DFT results

We ran PBEsol on the (100) surface of epsilon-Ag3Sn (Pmmn) (4.8 Å film) (remark: doubtful: the k-mesh, or the interpolation on it, may be too coarse) and found that its density of states N(E) averaged over approximately EF ± 0.2 eV is 0.471 states/eV per atom. We ran SCC-DFTB (tight binding) on Si-II (001) (film thickness 7.2 Å) and found that its density of states N(E) averaged over approximately EF ± 0.2 eV is 0.418 states/eV per atom. When rhombohedral Bi (11-20) (film thickness 9.2 Å) is calculated with PBEsol (remark: doubtful), the density of states N(E) averaged over approximately EF ± 0.2 eV is 0.231 states/eV per atom. When orthorhombic NiGe (100) (Pnma) (film thickness 10.6 Å) is calculated with PBE, the density of states N(E) averaged over approximately EF ± 0.2 eV is 0.440 states/eV per atom. We ran revPBE on Si3GeSn2 (P3m1) (remark: doubtful) and found that its density of states N(E) averaged over approximately EF ± 0.2 eV is 0.060 states/eV per atom. We ran r2SCAN on Fe (Fm-3m) (remark: doubtful) and found that its density of states N(E) averaged over approximately EF ± 0.2 eV is 1.563 states/eV per atom and its average vF is 3.836 10⁵ m/s. We ran r2SCAN on PtNiSi2 (010) (Pmc21) (film thickness 11.7 Å) and found that its density of states N(E) averaged over approximately EF ± 0.2 eV is 0.470 states/eV per atom. When Ni2AsBi (11-20) (P-6m2) (film thickness 3.8 Å) is calculated with PBE+rVV10L, the density of states N(E) averaged over approximately EF ± 0.2 eV is 0.585 states/eV per atom. We ran vdW-DF2 on rock-salt ScN (110) (Fm-3m) (film thickness 11.1 Å) and found that its density of states N(E) averaged over approximately EF ± 0.2 eV is 0.060 states/eV per atom. When β-MgPd3 (111) (Pm-3m) (film thickness 4.5 Å) is calculated with PBEsol, the density of states N(E) averaged over approximately EF ± 0.2 eV is 0.967 states/eV per atom. When C54 TiSi2 (010) (Fddd) (film thickness 10.3 Å) is calculated with PBE, the density of states N(E) averaged over approximately EF ± 0.2 eV is 0.542 states/eV per atom. We ran PBE on NiCuAl3 (11-20) (P3m1) (film thickness 8.1 Å) and found that its density of states N(E) averaged over approximately EF ± 0.2 eV is 0.324 states/eV per atom.